Formula; Symmetry; Functional; Remark; Result
rock salt TiC; -; r2SCAN; -; "bare conduction-electron plasma energy E_p 3.82 eV; lowest bulk plasmon energy 11.97 eV; α_s (opaque sample) 49 %; luminous transmittance of a 10 nm thick film 26 %; average interband dielectric loss factor ε″ over the 800–2500 nm band 26"
V3AuN; Pm-3m; r2SCAN; -; density of states at the Fermi level with spin-orbit coupling 0.72 per eV per atom
Sr2AgAu4Sb3; P-4m2; r2SCAN+rVV10; -; "Au–Sb nearest-neighbor distance 2.64 angstrom; Ag–Au nearest-neighbor distance 2.77 angstrom; Sr–Sb nearest-neighbor distance 3.49 angstrom"
C6H10N4; P21/c; r2SCAN+rVV10; -; effective mass of electrons 2.20 mₑ
Tl2InPaF8; I-4m2; r2SCAN shifted to the HSE06 gap; -; "ordinary refractive index at 589 nm 1.86; refractive index for 589 nm light polarised parallel to the c-axis 1.87"
Ca2Rh2Sb; C2/c; r2SCAN; -; "bare conduction-electron plasma energy E_p 2.47 eV; lowest of the three principal unscreened plasma energies 1.67 eV; lowest bulk plasmon energy 12.06 eV; localised surface plasmon Q factor (−ε_1/ε_2) for 633 nm light 0.06; α_s (opaque sample) 47 %; luminous transmittance of a 10 nm thick film 31 %"
NaBiCu2F8; I422; r2SCAN+U; -; "EFG tensor eigenvalue V_zz for F 8.35 ×10²¹ V/m²; EFG asymmetry (F) 0.53"
orthorhombic ZnSb; -; r2SCAN+rVV10; -; "EFG tensor eigenvalue V_zz for Zn 5.51 ×10²¹ V/m²; EFG asymmetry (Zn) 0.51; modulus of the zinc nuclear quadrupole coupling e²Qq/h 16.3 MHz; highest-frequency Zn NQR line 4.67 MHz; EFG tensor eigenvalue V_zz for Sb 27.8 ×10²¹ V/m²; EFG asymmetry (Sb) 0.60"
TiTaCAs; P-6m2; r2SCAN; -; "Bader volume averaged over Ti sites 8.9 Å³; Bader volume averaged over Ta sites 12.5 Å³; Bader volume averaged over C sites 12.8 Å³; Bader volume averaged over As sites 20.4 Å³"
monoclinic Cu6Sn5; -; r2SCAN; metallic, and in good metals electrons carry most of the heat; "PBEsol Wiedemann-Franz electronic thermal conductivity κ_el at 300 K 65 W/(m·K); Pugh's ratio B/G 2.21; longitudinal sound velocity 4.25 km s⁻¹; transverse speed of sound 2.26 km s⁻¹; Debye-averaged speed of sound 2.52 km s⁻¹; θ_D 288 K; glass limit of κ_lat 0.72 W/(m·K)"
La2Ni4CuB4; C2/m; r2SCAN; -; "interband ε_2 at 0.5 eV 32; interband ε_2 at 0.75 eV 22; interband ε_2 at 1 eV 23; interband ε_2 at 1.25 eV 28; interband ε_2 at 1.5 eV 27; interband ε_2 at 2 eV 20"
TaNb2Pd; Cmmm; r2SCAN; -; "color coordinate L* 84; a* value 1; b* 7; CIELAB chroma C* 7"
Rb4TlBr6; P4/mnc; r2SCAN+rVV10; -; "electron occupation of the 4p subshell per rubidium atom 6.0; mean energy of the filled rubidium 4p states measured from the Fermi level -10.43 eV; electron occupation of the 6s subshell per thallium atom 1.6; mean energy of the filled thallium 6s states measured from the Fermi level -4.94 eV; electron occupation of the 6p subshell per thallium atom 1.2; electron occupation of the 4p subshell per bromine atom 5.6"
ZrSn2; Fddd; r2SCAN; -; "EFG tensor eigenvalue V_zz for Zr -2.32 ×10²¹ V/m²; EFG asymmetry (Zr) 0.10; modulus of the zirconium nuclear quadrupole coupling e²Qq/h 9.87 MHz; highest-frequency Zr NQR line 2.96 MHz; EFG tensor eigenvalue V_zz for Sn -15.6 ×10²¹ V/m²; EFG asymmetry (Sn) 0.57"
PdP2S6; C2; r2SCAN+rVV10; -; effective mass of electrons 0.86 mₑ
Ta2WMn; Pmma; r2SCAN; -; "optical absorption per unit volume of a small spherical particle in water between 400 and 700 nm 10 μm²/μm³; optical absorption per unit volume of a small spherical particle in water between 700 and 1350 nm 4.6 μm²/μm³"
HgIn4As4Se; R3m; r2SCAN+rVV10; -; "5d-projected local density of states at the Fermi level per eV per mercury atom 0.00; 5s-projected local density of states at the Fermi level per eV per indium atom 0.00; 5p-projected local density of states at the Fermi level per eV per indium atom 0.00; 4s-projected local density of states at the Fermi level per eV per arsenic atom 0.00; 4p-projected local density of states at the Fermi level per eV per arsenic atom 0.002; 4p-projected local density of states at the Fermi level per eV per selenium atom 0.002"
FeSn(BO3)2; P-1; r2SCAN+U; -; "DOS effective mass m_d* of the conduction band 0.65 mₑ; effective density of states at the conduction band edge at 300 K 1.3e+19 per cm³; energy of the next same-spin conduction band above the lowest conduction band 0.92 eV; hole eff. mass 40 mₑ; m_h* (DOS) 18 mₑ; valence-band effective DOS at 300 K 2e+21 per cm³"
Y6PdBr10; P-1; HSE06; -; calculated band-gap energy 0.71 eV
Mg14VSn; Amm2; r2SCAN; -; "electron occupation of the 3d subshell per vanadium atom 4.1; mean energy of the filled vanadium 3d states measured from the Fermi level -1.25 eV; electron occupation of the 5s subshell per tin atom 1.8; mean energy of the filled tin 5s states measured from the Fermi level -7.69 eV; electron occupation of the 5p subshell per tin atom 4.0; mean energy of the filled tin 5p states measured from the Fermi level -3.03 eV"
Sr2Pt4Sb3As; P-4m2; r2SCAN; -; "EFG tensor eigenvalue V_zz for Sr -0.26 ×10²¹ V/m²; EFG asymmetry (Sr) 0.16; modulus of the strontium nuclear quadrupole coupling e²Qq/h 1.91 MHz; highest-frequency Sr NQR line 0.317 MHz; EFG tensor eigenvalue V_zz for As -9.13 ×10²¹ V/m²; EFG asymmetry (As) 0.00"
Mg2InSn3; P4/mmm; r2SCAN; -; atomic volume 24.9 Å^3/atom
SrCa6Mg6; Immm; r2SCAN; -; "nearest-neighbour spacing d(Mg–Mg) 3.28 angstrom; Ca–Mg nearest-neighbor distance 3.42 angstrom; Sr–Ca nearest-neighbor distance 3.91 angstrom"
Ba3Pt3Zn; Cmcm; r2SCAN; -; "interband ε_2 at 0.5 eV 64; interband ε_2 at 0.75 eV 35; interband ε_2 at 1 eV 19; interband ε_2 at 1.25 eV 17; interband ε_2 at 1.5 eV 13; interband ε_2 at 2 eV 11"